Sb substituting for Ge in plane 4 (site 3, 1 Ge and 3 Si neighbors) at the a-Ti$_{0.50}$(Si,Ge)0.50/Si$_{0.5}$Ge$_{0.5}$ interface, sample 6 / HSE06 (VASP, unrelaxed, spin: True, spin orbit: False) / dopant segregation energy referenced to the bulk -0.62 eV / electron barrier height shift -0.809 eV